Simulation summary

A substitutional C impurity at the Al site in α-Al2O3 (R-3c) (charge +3, spin 1, about C1 symmetry, nucleus: Al with 6 O at 1.84 to 2.03 Å, 2.0 Å from the atom with the most spin) was studied in HSE06 (remark: the isotropic part lacks core polarization), where its smallest-magnitude principal component of A(²⁷Al) equals -10.1 MHz, its intermediate-magnitude principal component of A(²⁷Al) equals -10.5 MHz and its principal ²⁷Al hyperfine coupling of largest magnitude equals -11.6 MHz.